Calculated properties

Crystal, Symmetry, Case, Method, Remark, Result
MgAs2O6, P-31m, "ion: O, by: vacancy, directions: 1", "HSE06 (on a learned potential's structures, which DFT didn't relax again where its forces were small, with any size correction from that potential's own relaxations, and in HSE06's lattice)", here with no correction for the supercell's size, "migration barrier for O by vacancies along the easiest path, by HSE06 1.28 eV"
Rb2Ca2Si3O9, Pc, -, HSE, -, calculated least direct gap 5.88 eV